compound  functional  P-N distance to the leaving ligand in the reactant [Å]  total Wiberg-Mayer bond order to the leaving ligand  relaxed force constant of the bond that breaks [N/m]  Bader charge on the leaving ligand in the reactant [e]  electronic dissociation energy to unrelaxed fragments [kJ/mol]
the gas-phase reaction PH2(NCO) → PH2 + NCO  PBE0-D3(BJ)  1.703  0.87  343  -0.78  366
gas-phase reaction P(NHtBu)3 → P(NHtBu)2 + NHtBu  PBE0-D3(BJ)  1.715  0.90  281  -0.70  327
gas-phase reaction PCl2(NEt2) → PCl2 + NEt2  PBE0-D3(BJ)  1.649  1.05  484  -0.64  328